Calculated properties

orthorhombic Ti2Sc (Cmcm, orthorhombic) was studied in r2SCAN (remark: The state that began with all its spins parallel has moments of quite other sizes and reversed spins on Ti2, and lies 18 meV per spin above this order in r2SCAN, which is far less than spins in those directions do in the model. So its spins don't follow the model, and none of these values can be relied on), where its mean-field ordering temperature equals 635 K, its magnon energy bandwidth equals 420 meV and its maximum magnon propagation speed equals 160 km s⁻¹.
Ac3MnAlS7 (P63) was studied in r2SCAN, where its mean-field ordering temperature equals 322 K, its Θ_CW equals -325 K, its magnon energy bandwidth equals 34 meV, its maximum magnon propagation speed equals 16 km s⁻¹ and its lowest magnon propagation speed equals 0.60 km s⁻¹.
Cs2FeCrS4 (Fddd) was studied in r2SCAN, where its mean-field ordering temperature equals 840 K, its Θ_CW equals -803 K and its magnon energy bandwidth equals 204 meV.
cubic GaIrCoNb (F-43m, cubic) was studied in r2SCAN, where its mean-field ordering temperature equals 243 K, its Θ_CW equals 243 K, its magnon energy bandwidth equals 76 meV, its spin-wave stiffness equals 284 meV Å² and its exchange stiffness constant A_ex equals 3.9 pJ/m.
Within r2SCAN, hexagonal Pt3Ni2Sr (P6/mmm, hexagonal) is found to have a mean-field ordering temperature of 126 K, a Θ_CW of -82 K and a maximum magnon propagation speed of 49 km s⁻¹.
tetragonal Bi2RuTi4 (I4/mcm, tetragonal) was studied in r2SCAN, where its mean-field ordering temperature equals 139 K and its Θ_CW equals 139 K.
Within r2SCAN, orthorhombic Co4Nb3B7 (Cmcm, orthorhombic) is found to have a mean-field ordering temperature of 85 K.
Within r2SCAN, hexagonal TiBeLa3S7 (P6_3, hexagonal) is found to have a mean-field ordering temperature of 289 K, a magnon energy bandwidth of 395 meV and a maximum magnon propagation speed of 160 km s⁻¹.
Within r2SCAN, triclinic In2Co (P-1, triclinic) is found to have a mean-field ordering temperature of 696 K.
tetragonal MnMo4Nb5 (P4/mmm, tetragonal) was studied in r2SCAN (remark: With all its spins parallel, the crystal lies 18 meV per spin above this order in r2SCAN, which is far more than in the model. So its spins don't follow the model, and none of these values can be relied on), where its mean-field ordering temperature equals 1240 K and its Θ_CW equals 1240 K.
orthorhombic CoLiKO3 (Cmcm, orthorhombic) was studied in r2SCAN, where its mean-field ordering temperature equals 112 K, its Θ_CW equals -122 K, its magnon energy bandwidth equals 21 meV and its maximum magnon propagation speed equals 8.4 km s⁻¹.
Within r2SCAN, cubic SnRhV6 (Pm-3, cubic) (remark: The state that began with all its spins parallel has lost its moments, and lies 2.4 meV per spin above this order in r2SCAN, which is far less than parallel spins do in the model. So its spins don't follow the model, and none of these values can be relied on) is found to have a mean-field ordering temperature of 155 K and a Θ_CW of -148 K.
Within r2SCAN, monoclinic MnBiRbTe3 (P2_1/m, monoclinic) is found to have a mean-field ordering temperature of 452 K, a magnon energy bandwidth of 35 meV, a maximum magnon propagation speed of 8.3 km s⁻¹ and a lowest magnon propagation speed of 1.5 km s⁻¹.
Sr2La2MgMnO8 (C2/m) was studied in r2SCAN, where its mean-field ordering temperature equals 155 K, its Θ_CW equals -173 K, its magnon energy bandwidth equals 26 meV and its maximum magnon propagation speed equals 11 km s⁻¹.
Ti4RhPd3 (P4/mmm) was studied in r2SCAN, where its mean-field ordering temperature equals 266 K and its maximum magnon propagation speed equals 12 km s⁻¹.
Within r2SCAN+rVV10, InCrS3 (Cmc21) is found to have a mean-field ordering temperature of 175 K.